NbMoGe2Si2 (space group No. 22) | MS2 (remark: doubtful: it includes the strain energy of another functional's geometry) | ΔEf: -0.3 eV per atom
BaPbHf2O6 (space group No. 123) | revPBE (remark: doubtful: it includes the strain energy of another functional's geometry) | ΔEf: -2.9 eV per atom
RuIrO4 (space group No. 65) | r2SCAN meta-GGA | ΔEf: -1.1 eV per atom
Ba4Nb2O9 (space group No. 164) | RPBE (remark: doubtful: it includes the strain energy of another functional's geometry) | ΔEf: -2.7 eV per atom
CrW2CN2 (space group Imm2) | DFT-LDA (remark: not the ground state; doubtful: it includes the strain energy of another functional's geometry) | ΔEf: -0.3 eV per atom
CsTlTiH6 (space group No. 156) | r2SCAN meta-GGA (remark: doubtful: it includes the strain energy of another functional's geometry) | ΔEf: 0.0 eV per atom
gallium(II) selenide (GaSe) (space group No. 225) | DFT-LDA | ΔEf: -0.4 eV per atom; vs experiment: GaSe (phase not stated): formation enthalpy = -38 kcal/mol (298 K)
HgPbSTe (space group No. 160) | DFT-LDA | ΔEf: -0.3 eV per atom